Calculated properties

Compound  Symmetry  observed  Method  G-modulus [GPa]  Tensile modulus [GPa]  Poisson ratio (ν)  Theoretical density [g/cm3]  K [GPa]  Universal elastic anisotropy (AU)
cubic YPd7  Fm-3m  -  r²SCAN  47.6  130  0.36  10.8  158  2.0
tetragonal SrIrPdGe2  P4/nmm  -  r²SCAN  28.3  78.6  0.39  9.13  117  1.5
orthorhombic TaFeP  Pnma  -  r²SCAN  158  401  0.27  11.9  285  0.11
hexagonal Sc3IrAl3Ge2  P-62m  -  r²SCAN  84.6  204  0.21  5.86  115  0.15
CdZnO2  P21  -  r²SCAN  23.6  65.1  0.38  6.96  49.2  23
tetragonal NiRhIr6  P4/mmm  -  r²SCAN  193  486  0.26  19.8  337  0.22
tetragonal MoAlP  I4mm  -  r²SCAN  150  351  0.17  6.15  175  0.21
tetragonal Sc2NiCuC  P4/mmm  -  r²SCAN  64.3  166  0.29  5.05  128  1.0
half-Heusler ScAuSn  F-43m  -  r²SCAN  51.1  131  0.28  8.87  101  0.31
triclinic Mg13Ag2  P-1  -  r²SCAN  17.3  45.9  0.32  2.77  42.9  7.9
hexagonal La5CrPb3  P-62m  -  r²SCAN  14.8  40.2  0.36  7.76  46.7  1.2
VNi6Al  P4/mmm  -  r²SCAN  116  297  0.28  8.21  222  0.70
monoclinic Ca2CrHfO6  P21/c  -  r2SCAN+U  103  261  0.26  5.82  183  0.11
ErNi2B2C  I4/mmm  -  r²SCAN  82.7  218  0.32  8.34  200  0.52
tetragonal AuSn3P2  I4/mmm  -  r²SCAN  34.3  90.3  0.31  7.76  81.1  1.6
orthorhombic Ba2GaBiSb  Pmmn  -  r2SCAN+rVV10  14.1  36.4  0.30  5.93  29.8  0.34
monoclinic C6H4AgNO2  P21/c  -  r2SCAN+rVV10  10.4  28.0  0.34  2.73  19.0  45
MnP2S8  P-1  -  r2SCAN+rVV10  15.6  38.1  0.22  2.56  16.3  4.5
tetragonal YMnIrSi2  I-4m2  -  r²SCAN  91.4  228  0.25  7.98  149  0.05
rhombohedral Hf2RhAl3  R-3m  -  r²SCAN  99.3  245  0.23  8.99  152  0.02
monoclinic Tm5S7  C2/m  -  r²SCAN  45.3  116  0.28  6.81  88.1  0.45
Hf2TiS6  C2/m  -  r2SCAN+rVV10  27.7  67.3  0.22  5.15  30.3  5.3
Ti3Co2Pt  P4/mmm  -  r²SCAN  65.6  175  0.33  8.89  174  0.32
orthorhombic Ba3Al2N4  Pnna  density 5.457 g/cm³ (orthorhombic, single crystal, calculated from lattice parameters)  r²SCAN  34.9  91.9  0.32  5.44  83.0  0.98